Calculated properties

Compound	Case	Functional	Nuclear quadrupole coupling constant (NQCC) of gallium-69 [MHz]	Voronoi spin population of the atom [electrons]
GaN	(Fe(Ga) + F(N)) complex, charge +2, spin 5/2, about Cs symmetry, nucleus: Ga with 4 N at 1.93 to 1.96 Å, 3.2 Å from the atom with the most spin, mean of 2 alike, the higher in isotropic coupling's size of 2 such	DD-PBE0 on HSE06 geometries	-7.49	0.013
beta-Ga₂O₃	(Hf(Ga) + Be(Ga)) complex, charge +1, spin 1/2, on the Ga site with 4 O at a mean 1.84 Å and the Ga site with 6 O at a mean 2.00 Å, about C1 symmetry, nucleus: Ga with 4 O at 1.83 to 1.88 Å, 3.35 Å from the atom with the most spin	DD-PBE0 on HSE06 geometries	21.9	0.000